α-cristobalite SiO2(101) with 4.9 F per nm², ligand transfer F* + HI → I* + HF, which hands I to a top Si atom (originally bonded to 3 O and 1 F), 1.63 nm² cell / ωB97M-V//r2SCAN+rVV10 with a CCSD(T) cluster correction (remark: r2SCAN+rVV10 missed its lab check on barriers) / activation barrier (from the adsorbed state) 2.27 eV / transition-state energy (relative to the separated reactants) 2.03 eV / reverse barrier (from the adsorbed products) 1.45 eV / overall barrier (largest rise from any state to a later one, desorption included) 2.27 eV
otherwise clean Si(001)-2×1, calculated in a cell of four dimers, reaction Cl* + H* → HCl(g) (recombinative desorption) at the two atoms of one dimer (Si-Cl and Si-H), 1.18 nm² cell / r2SCAN+rVV10 (remark: this method missed its lab check on barriers; no saddle was found) / activation barrier 2.93 eV